DFT results

SCAN gives SeV (Cmcm, No. 63) a total magnetic moment per atom of 0.00 μ_B/atom.

MS-PBEl gives Co2PuSi2 (Fmmm, No. 69) (remark: doubtful) a total magnetic moment per atom of 1.01 μ_B/atom.